Simulation summary

We ran PBE0@PBE on Al3As2Sb in P3m1 (-4.5% biaxial strain in the (11-20) plane, other dimensions held) and found that its calculated energy band gap is 1.5 eV.